Calculated properties

Crystal; System; Theory; Remark; E_m (hop into adjacent Ni vacancy) [eV]
Mo_Ni substitutional defect in amorphous Ni55W45; mean value over the sites sampled; r2SCAN; "not checked against measurements; a learned potential made the glass; only 1 site gave a value; sites were chosen for an easy hop of the host's atom"; 0.21
Al on Ni's site in amorphous Ni55W45; mean over sites; RPBE on r2SCAN geometries; "not checked against measurements; a learned potential made the glass; only 1 site gave a value; sites were chosen for an easy hop of the host's atom"; 0.06